First-principles data

Q: What does r²SCAN give for Ba31O30(OH)Cl (I4mm)?
A: The formation energy is -2.71 eV per atom.

Task: estimate the r²SCAN result for Ca<sub>3</sub>Os<sub>4</sub>Si<sub>4</sub> (I4/mmm, No. 139).
Answer: shear modulus 57 GPa and Young's modulus 140 GPa

Q: What does r²SCAN give for AlNbTe (P4/nmm, No. 129)?
A: The formation energy is -0.36 eV per atom.

Task: estimate the r²SCAN result for ordered Na<sub>0.5</sub>Li<sub>0.5</sub>Pt<sub>2</sub>Al<sub>4</sub> (R-3m, No. 166).
Answer: mean surface energy of the equilibrium shape 0.27 J/m², share of the equilibrium shape on its main form of face 85 %, flatness of the equilibrium shape 10.43, elongation of the equilibrium shape 1 and sphericity of the equilibrium shape 0.43

Task: estimate the HSE result for NaLi2Tl3Cu2In2S10 (C2).
Answer: theoretical band gap 0.92 eV

Task: estimate the r²SCAN+rVV10 result for a (111)-oriented surface of Cs<sub>2</sub>HgCl<sub>4</sub> (Pnma, No. 62).
Answer: surface energy 0.22 J/m²

Task: estimate the r²SCAN result for the (01-13) surface of Hf2Ru5Ga2 (P3m1).
Answer: surface energy 2.17 J/m²

Task: estimate the r²SCAN+U result for LiMnP<sub>3</sub>O<sub>9</sub> (P2<sub>1</sub>2<sub>1</sub>2<sub>1</sub>, No. 19).
Answer: bulk modulus 79 GPa

Q: What does r²SCAN give for Ba<sub>3</sub>Sb<sub>2</sub>O<sub>8</sub> (R-3m, No. 166)?
A: The formation energy is -2.33 eV per atom.

Q: What does HSE give for Rb<sub>2</sub>(SH)(SeH) (Pm, No. 6)?
A: The theoretical band gap is 3.86 eV.

Task: estimate the r²SCAN result for a (001)-oriented surface of orthorhombic Co<sub>2</sub>Si.
Answer: work function 4.61 eV

Q: What does r²SCAN+rVV10 give for HgBe<sub>2</sub>Te<sub>3</sub> (Pmn2<sub>1</sub>, No. 31)?
A: The volume is 26.0 Å³ per atom.

Task: estimate the r²SCAN result for ThCo<sub>2</sub>CAs (Cmcm, No. 63).
Answer: shear modulus 82 GPa and Young's modulus 208 GPa

Q: What does r²SCAN give for the (110) surface of Fe5Co4 (I4/mmm)?
A: The surface energy is 2.68 J/m².

Task: estimate the r²SCAN+rVV10 result for a (10-14)-oriented surface of KTaN<sub>2</sub> (R-3m, No. 166).
Answer: ionization potential 3.31 eV

Q: What does r²SCAN give for RhZr<sub>7</sub>Sn<sub>15</sub>WO<sub>48</sub> (P1, No. 1)?
A: The largest atomic moment is 2.09 μB and the magnetisation is 0.04 T.